Simulation summary

## dysprosium monoselenide (DySe) in Fm-3m, No. 225, (100) face
r²SCAN results
WF: 2.72 eV

## LaAg2Al3 in P6/mmm, No. 191
r²SCAN results
shear modulus: 52 GPa
E-modulus: 131 GPa

## Li2BaSnTe4(100) surface in I-42m, No. 121
r²SCAN results
remark: on (100), next to Ba, Li and Te
r2SCAN E_act for H2_ads dissociation: 1.49 eV
H2 dissociation barrier starting from the gas-phase molecule at the r2SCAN level: 1.406 eV
dissociative chemisorption energy of H2 with fragments on neighbouring sites at the r²SCAN level: 1.09 eV
r²SCAN transition state energy for dissociative chemisorption of H2: 1.41 eV

## Sr2HoBiO6 in P21/c, No. 14
GGA-PBEsol results
remark: 4f levels left out
calculated smallest direct gap: 2.43 eV

## TlFeSe2(001) surface in C2/m, No. 12
r²SCAN results
ionization potential (IP): 4.78 eV

## AgCuHgSiSe4 in I-4, No. 82
HSE results
calculated bandgap: 0.91 eV

## Sb4Se3S3 in Pmc21
r2SCAN+rVV10 results
net magnetic moment μ: 0.00 μB per atom

## ordered Hg0.5Cd0.5Te in P-4m2, No. 115
r2SCAN with spin-orbit coupling results
valence-band-edge spin splitting calculated with r²SCAN: 3 meV
CBM spin splitting (r2SCAN): 0.000 meV
CBM k-linear spin-splitting strength (r2SCAN+SOC): 0.82 eV Å
Rashba character of the spin texture around the conduction band minimum in r²SCAN: 0.00 %
single-axis share of the spin texture at the conduction band minimum in r²SCAN: 50 %

## BaIn6Sn in P4/mmm
r²SCAN results
bulk modulus B: 40 GPa

## UCu5In in Pnma, No. 62
r²SCAN results
net magnetic moment μ: 0.00 μB per atom

## Zr2P3S in P4mm, No. 99
r²SCAN results
crystallographic density D_x: 5.01 g/cm3
energy relative to competing phases: 37 meV/atom
crystal binding energy relative to isolated atoms: 5.32 eV per atom
DOS at the Fermi level: 0.18 per eV per atom

## ZrAuIn in F-43m, No. 216, neutral indium vacancy defect, In-rich
r2SCAN+rVV10 results
formation energy E_f: 4.05 eV

## iron monoaluminide (FeAl) in P4/mmm, No. 123, (110) face
PET-MAD results
MLIP molecular adsorption energy of CH4 (MLIP-relaxed structures): -0.08 eV

## BiGa7(BF4)8 in I-42m
r²SCAN results
average volume per atom: 16.0 Å³/atom

## Rb8Ta6O19 in R-3, No. 148
HSE results
calculated bandgap: 4.56 eV

## CaCd3S4 in P-43m, (221) surface
r2SCAN+rVV10 results
E_surf: 0.72 J m-2

## CsZnTl4 in Immm, (001) surface
RPBE results
remark: relaxed again to a b axis 24% longer than its try's
CO adsorption energy using the revised PBE functional of Hammer, Hansen and Nørskov: -0.10 eV
COOH adsorption energy using the revised PBE functional of Hammer, Hansen and Nørskov: 0.22 eV
RPBE adsorption energy difference (CO minus COOH): -0.33 eV

## FeIn3 in P42/mnm, (101) surface
r2SCAN+rVV10 results
WF: 4.36 eV

## YAlTeO6 in P-31c, No. 163
r²SCAN results
shear modulus: 86 GPa
E-modulus: 220 GPa

## Zr7Pd16Ga8Po in Fm-3m, No. 225
GGA-PBEsol results
crystallographic density D_x: 9.82 g/cm3
energy relative to competing phases: 106 meV/atom
DOS at the Fermi level: 0.74 per eV per atom

## dizirconium silicide (Zr2Si) in I4/mcm, No. 140, (101) face
the study of a molecule's splitting in DFT (r2SCAN, on a path from the gas that only a learned potential relaxed) results
remark: on (101)
H2 dissociation barrier starting from the gas-phase molecule at the r2SCAN level: 0 eV

## Sc5VRu6(100) surface in Cmmm, No. 65
r²SCAN results
WF: 4.06 eV

## Hf5Sb3(10-11) surface in P63/mcm, No. 193
r²SCAN results
WF: 3.73 eV

## Ga2SiTe in I-42d, No. 122
r2SCAN+rVV10 results
hydrogenic donor binding energy: 27.9 meV
donor Bohr radius: 17.5 Å
static relative permittivity ε_r screening a point charge: 14.5